VWTe4 [R3m] was studied in TM, where its net spin moment equals 0.2 μ_B/atom.
Mn5SSe3Te [R3m] (on the lattice of Zn5SSe3Te) was studied in r²SCAN+rVV10, where its net spin moment equals 2.5 μ_B/atom.